First-principles data

| crystal | space group | system | theory | remark | N(E_F) [states/(eV atom)] |
|---|---|---|---|---|---|
| cubic tungsten | Im3̄m | free-standing [111] NW (diameter 0.47 nm), 3 atoms per repeat | PBEsol + non-self-consistent spin-orbit coupling on rescaled r2SCAN geometries | functionals differ widely on its moments | 1.95 |
| NiAl | Pm-3m | randomly placed interstitial C atoms, 6.1 per 100 lattice sites, begun on the site that a DFT search chose | DFT (PBEsol) | the interstitials may not be on their most stable site; many interstitials left their starting site; a cell changed shape, which a film might not allow; not fully relaxed | 0.37 |
| Al2Lu | Fd-3m | randomly placed Al atoms on Lu sites, 5.9 per 100 lattice sites, or 18% of the Lu sites | r2SCAN on PBEsol geometries | - | 0.50 |
| cubic ruthenium aluminide | Pm3̄m | free-standing [110] NW (diameter 0.98 nm), 24 atoms per repeat, as Al12Ru12 | PBEsol on rescaled r2SCAN geometries | - | 0.818 |
| orthorhombic nickel monosilicide | Pnma | randomly distributed substitutional C on Si sites, 6.2 per 100 lattice sites, or 12% of the Si sites | LDA on PBEsol geometries | - | 0.31 |
| CoSi2 | Fm-3m | randomly placed Si atoms on Co sites, 5.8 per 100 lattice sites, or 17% of the Co sites | DFT (PBEsol) | - | 0.28 |
| tetragonal tungsten disilicide | I4/mmm | free-standing [001] NW (diameter 0.63 nm), 18 atoms per repeat, as W6Si12 | RPBE on rescaled r2SCAN geometries | - | 0.641 |
| CoSi | P213 | randomly placed interstitial N atoms, 6.2 per 100 lattice sites | r2SCAN on PBEsol geometries | run without spin, though such a defect may be magnetic | 0.31 |